cubic Rh (Fm-3m), free-standing (100) slab, 0.76 nm thick,, 4 atomic layers, with 6.9 O atoms/nm² adsorbed in an ordered layer on the top face, 300 K, current along [011] by PBEsol on rescaled r2SCAN geometries (remark: not checked against measurements) → ballistic conductance per width 13.3 G₀/nm, ballistic conductance per cross-sectional area 1.36 ×10¹⁵ S/m², ratio to the bulk's ballistic conductance per area 0.586, ratio to the bulk's conductivity (at the same constant relaxation time) 0.350
NiAl (Pm-3m), free-standing 3.04 nm thick (110) film, 15 atomic layers, with 8.6 O atoms/nm² adsorbed in an ordered layer on the top face, 300 K, current along [001] by r2SCAN meta-GGA (remark: not checked against measurements) → ballistic conductance per width 32.3 G₀/nm, ballistic conductance per cross-sectional area 0.825 ×10¹⁵ S/m², ratio to the bulk's ballistic conductance per area 0.835, ratio to the bulk's conductivity (at the same constant relaxation time) 0.669, ratio to the clean film's ballistic conductance (along the same crystal direction) 0.876
W (Im-3m), free-standing 3.02 nm thick (111) film, 33 atomic layers, 300 K, current along [1-21] by RPBE on rescaled r2SCAN geometries (remark: not checked against measurements) → ballistic conductance per width 16.4 G₀/nm, ballistic conductance per cross-sectional area 0.416 ×10¹⁵ S/m², ratio to the bulk's ballistic conductance per area 0.487, ratio to the bulk's conductivity (at the same constant relaxation time) 0.273
cubic Ir (Fm-3m), free-standing (100) slab, 0.77 nm thick,, 4 atomic layers, with 6.7 O atoms/nm² adsorbed in an ordered layer on the top face, 300 K, current along [011] by PBEsol on rescaled r2SCAN geometries (remark: not checked against measurements) → ballistic conductance per width (Fermi level shifted by -0.2 eV) 14.4 G₀/nm, ballistic conductance per width (Fermi level shifted by -0.1 eV) 14.0 G₀/nm, ballistic conductance per width (Fermi level shifted by +0.1 eV) 12.3 G₀/nm, ballistic conductance per width (Fermi level shifted by +0.2 eV) 12.7 G₀/nm
RuAl (Pm-3m), free-standing 1.04 nm thick (100) film, 7 atomic layers, both faces Al-terminated, with 5.6 H atoms/nm² adsorbed in an ordered layer on the top face, 300 K, current along [011] by PBEsol on rescaled r2SCAN geometries (remark: not checked against measurements) → ballistic conductance per width (Fermi level shifted by -0.2 eV) 12.5 G₀/nm, ballistic conductance per width (Fermi level shifted by -0.1 eV) 12.1 G₀/nm, ballistic conductance per width (Fermi level shifted by +0.1 eV) 9.42 G₀/nm, ballistic conductance per width (Fermi level shifted by +0.2 eV) 8.34 G₀/nm
orthorhombic TiSi2 (Fddd), free-standing (001) slab, 0.64 nm thick,, with a the shortest axis and c the longest, 3 atomic layers, 300 K, current along [100] by r2SCAN meta-GGA (remark: not checked against measurements) → ballistic conductance per width (Fermi level shifted by -0.2 eV) 4.82 G₀/nm, ballistic conductance per width (Fermi level shifted by -0.1 eV) 5.11 G₀/nm, ballistic conductance per width (Fermi level shifted by +0.1 eV) 5.56 G₀/nm, ballistic conductance per width (Fermi level shifted by +0.2 eV) 5.78 G₀/nm
cubic Cu (Fm-3m), free-standing (111) slab, 0.83 nm thick,, 4 atomic layers, 300 K, current along [1-21] by RPBE on rescaled r2SCAN geometries (remark: not checked against measurements) → ballistic conductance per width 11.8 G₀/nm, ballistic conductance per cross-sectional area 1.08 ×10¹⁵ S/m², ratio to the bulk's ballistic conductance per area 1.00, ratio to the bulk's conductivity (at the same constant relaxation time) 0.982
cubic Mo (Im-3m), free-standing (110) slab, 2.9 nm thick,, 13 atomic layers, with 7.1 H atoms/nm² adsorbed in an ordered layer on the top face, 300 K, current along [1-1-1] by r2SCAN meta-GGA (remark: not checked against measurements) → ballistic conductance per width 42.7 G₀/nm, ballistic conductance per cross-sectional area 1.14 ×10¹⁵ S/m², ratio to the bulk's ballistic conductance per area 0.947, ratio to the bulk's conductivity (at the same constant relaxation time) 0.759, ratio to the clean film's ballistic conductance (along the same crystal direction) 0.920
cubic Al3Sc (Pm-3m), free-standing (111) slab, 1.18 nm thick,, 5 atomic layers, with 3.5 Cl atoms/nm² adsorbed in an ordered layer on the top face, 300 K, current along [10-1] by PBEsol on rescaled r2SCAN geometries (remark: not checked against measurements) → ballistic conductance per width (Fermi level shifted by -0.2 eV) 5.35 G₀/nm, ballistic conductance per width (Fermi level shifted by -0.1 eV) 4.57 G₀/nm, ballistic conductance per width (Fermi level shifted by +0.1 eV) 4.16 G₀/nm, ballistic conductance per width (Fermi level shifted by +0.2 eV) 4.14 G₀/nm
hexagonal Ru (P6_3/mmc), free-standing (0001) slab, 1.07 nm thick,, 5 atomic layers, 300 K, current along [11-20] by RPBE on rescaled r2SCAN geometries (remark: not checked against measurements) → ballistic conductance per width (Fermi level shifted by -0.2 eV) 21.8 G₀/nm, ballistic conductance per width (Fermi level shifted by -0.1 eV) 23.3 G₀/nm, ballistic conductance per width (Fermi level shifted by +0.1 eV) 25.2 G₀/nm, ballistic conductance per width (Fermi level shifted by +0.2 eV) 25.0 G₀/nm
TaAs (I41md), free-standing 1.21 nm thick (100) film, 7 atomic layers, 300 K, current along [001] by RPBE on rescaled r2SCAN geometries (remark: not checked against measurements; functionals differ widely on its moments) → ballistic conductance per width (Fermi level shifted by -0.2 eV) 2.14 G₀/nm, ballistic conductance per width (Fermi level shifted by -0.1 eV) 2.38 G₀/nm, ballistic conductance per width (Fermi level shifted by +0.1 eV) 1.14 G₀/nm, ballistic conductance per width (Fermi level shifted by +0.2 eV) 1.63 G₀/nm
CoAl (Pm-3m), free-standing 1.2 nm thick (110) film, 6 atomic layers, with 8.9 N atoms/nm² adsorbed in an ordered layer on the top face, 300 K, current along [1-10] by DFT (PBEsol) (remark: not checked against measurements; the adsorbed layer is unstable against desorbing as molecules) → ballistic conductance per width 4.43 G₀/nm, ballistic conductance per cross-sectional area 0.287 ×10¹⁵ S/m², ratio to the bulk's ballistic conductance per area 0.657, ratio to the bulk's conductivity (at the same constant relaxation time) 0.382, ratio to the clean film's ballistic conductance (along the same crystal direction) 0.678
cubic Ag (Fm-3m), free-standing (111) slab, 0.71 nm thick,, 3 atomic layers, 300 K, current along [1-21] by PBEsol on rescaled r2SCAN geometries (remark: not checked against measurements) → ballistic conductance per width 8.27 G₀/nm, ballistic conductance per cross-sectional area 0.913 ×10¹⁵ S/m², ratio to the bulk's ballistic conductance per area 1.03, ratio to the bulk's conductivity (at the same constant relaxation time) 1.00
cubic CoSi2 (Fm-3m), free-standing (100) slab, 1.24 nm thick,, 9 atomic layers, both faces Si-terminated, with 7.1 N atoms/nm² adsorbed in an ordered layer on the top face, 300 K, current along [001] by PBEsol on rescaled r2SCAN geometries (remark: not checked against measurements) → ballistic conductance per width (Fermi level shifted by -0.2 eV) 10.5 G₀/nm, ballistic conductance per width (Fermi level shifted by -0.1 eV) 9.83 G₀/nm, ballistic conductance per width (Fermi level shifted by +0.1 eV) 9.48 G₀/nm, ballistic conductance per width (Fermi level shifted by +0.2 eV) 9.25 G₀/nm
tetragonal MoSi2 (I4/mmm), free-standing (001) slab, 0.78 nm thick,, 6 atomic layers, both faces Si-terminated and cut 1.29 Å above the next Mo layer, with 9.7 Cl atoms/nm² adsorbed in an ordered layer on the top face, 300 K, current along [110] by r2SCAN meta-GGA (remark: not checked against measurements; the adsorbed atoms are so close that they probably repel and overlap) → ballistic conductance per width (Fermi level shifted by -0.2 eV) 4.78 G₀/nm, ballistic conductance per width (Fermi level shifted by -0.1 eV) 4.71 G₀/nm, ballistic conductance per width (Fermi level shifted by +0.1 eV) 6.16 G₀/nm, ballistic conductance per width (Fermi level shifted by +0.2 eV) 6.45 G₀/nm
tetragonal NbAs (I4_1md), free-standing (001) slab, 0.59 nm thick,, 4 atomic layers, unlike faces with the top one Nb-terminated, with 8.3 F atoms/nm² adsorbed in an ordered layer on the top face, 300 K, current along the more conductive in-plane <100> axis by PBEsol + non-self-consistent spin-orbit coupling on rescaled r2SCAN geometries (remark: not checked against measurements; functionals differ widely on its moments) → ballistic conductance per width 5.72 G₀/nm, ballistic conductance per cross-sectional area 0.759 ×10¹⁵ S/m², ratio to the bulk's ballistic conductance per area 16.4, ratio to the bulk's conductivity (at the same constant relaxation time) 13.8